Computed values

Q: What does PBEsol, quasi-harmonic to first order give for Mn4BeB4 (No. 71)?
A: The orientationally averaged linear TEC α at T = 300 K (GGA-PBEsol) is 5.9 ×10⁻⁶ K⁻¹, the DFT-PBEsol average linear TEC in the range 300–1000 K is 7.5 ×10⁻⁶ K⁻¹, the average Grüneisen parameter at 300 K (PBEsol) is 1.24 and the (∂P/∂T)_V at 300 K from PBEsol is 4.48 MPa/K.

Task: estimate the r2SCAN meta-GGA result for Hf2CS (No. 166).
Answer: calculated band gap 0.00 eV

Task: estimate the r2SCAN meta-GGA result for NaTlSe2 (No. 122).
Answer: cell volume per atom 32.0 Å³/atom

Q: What does an optimally tuned hybrid (PBE-based) give for Li3AgCr2O8 (No. 12)?
A: The tuned SR EXX fraction is 29.0 % and the spread of the WF selected for tuning is 5.05 Å².

Task: estimate the anisotropic Eliashberg theory in PBEsol result for ordered Hf0.5Ti0.5N (No. 141).
Answer: anisotropic Eliashberg Tc 12.0 K

Q: What does r2SCAN+rVV10 give for PbGe4Se5 (No. 160)?
A: The magnetization M is 0.00 μB/atom.

Task: estimate the r2SCAN+rVV10 result for SbAsP2 (No. 8).
Answer: energy above the convex hull of competing phases 92 meV/atom

Task: estimate the DD-r2SCANH with spin-orbit coupling result for AgCdTaS4 (No. 23).
Answer: calculated band gap 3.27 eV